Computed values

AlBiO3 (C2/m) / DFT (PBEsol) / onset energy of strong light absorption (abs. coeff. 10/μm): 3.165 eV / reflectivity at 589 nm: 20.06 % / refractive index n (λ = 589 nm): 2.623 / imaginary refractive index (589 nm): 0.000 / refractive index n (λ = 193 nm): 2.008 / imaginary refractive index (193 nm): 1.471
LuCuO3 (Pbcm) / r2SCANh / onset energy of strong light absorption (abs. coeff. 10/μm): 2.409 eV / reflectivity at 589 nm: 27.27 % / refractive index n (λ = 589 nm): 3.186 / imaginary refractive index (589 nm): 0.004 / refractive index n (λ = 193 nm): 1.771 / imaginary refractive index (193 nm): 0.434
CSe2 (Cmce) / HSE06+D3(BJ) / onset energy of strong light absorption (abs. coeff. 10/μm): 3.134 eV / reflectivity at 589 nm: 18.73 % / refractive index n (λ = 589 nm): 2.526 / imaginary refractive index (589 nm): 0.000 / refractive index n (λ = 193 nm): 1.598 / imaginary refractive index (193 nm): 0.251
Tl4CdHgSi2Se8 (P-42m), lattice parameters set to Tl4CdHgSi2Te8 values / MVS / onset energy of strong light absorption (abs. coeff. 10/μm): 2.415 eV / reflectivity at 589 nm: 25.13 % / refractive index n (λ = 589 nm): 2.999 / refractive index n (λ = 193 nm): 1.691 / imaginary refractive index (193 nm): 1.574
Pb3Cl2Br4 (P-3m1) / r2SCAN+rVV10 / onset energy of strong light absorption (abs. coeff. 10/μm): 3.977 eV / reflectivity at 589 nm: 15.85 % / refractive index n (λ = 589 nm): 2.323 / imaginary refractive index (589 nm): 0.000 / refractive index n (λ = 193 nm): 1.458 / imaginary refractive index (193 nm): 2.221
AgAlGeS4 (I-4), +2% axial strain in the [001] direction / TASK / onset energy of strong light absorption (abs. coeff. 10/μm): 3.300 eV / reflectivity at 589 nm: 16.51 % / refractive index n (λ = 589 nm): 2.369 / imaginary refractive index (589 nm): 0.000 / refractive index n (λ = 193 nm): 2.643 / imaginary refractive index (193 nm): 1.386
SiO2 (P6322), uniaxial strain ∥ [11-20]: -2.4%, transverse dimensions constant / r2SCAN meta-GGA / onset energy of strong light absorption (abs. coeff. 10/μm): 8.484 eV / reflectivity at 589 nm: 3.467 % / refractive index n (λ = 589 nm): 1.458 / imaginary refractive index (589 nm): 0.000 / refractive index n (λ = 193 nm): 1.570 / imaginary refractive index (193 nm): 0.000; vs experiment: unstrained SiO2 (amorphous, fused quartz): refractive index 1.46 (visible)
β-GaSe (P63/mmc), uniaxial strain ∥ [0001]: +1%, transverse dimensions constant / rev-vdW-DF2 / onset energy of strong light absorption (abs. coeff. 10/μm): 2.662 eV / reflectivity at 589 nm: 30.18 % / refractive index n (λ = 589 nm): 3.430 / imaginary refractive index (589 nm): 0.166 / refractive index n (λ = 193 nm): 2.087 / imaginary refractive index (193 nm): 2.530; vs experiment: unstrained GaSe (phase not stated): refractive index 2.6 (mid-infrared)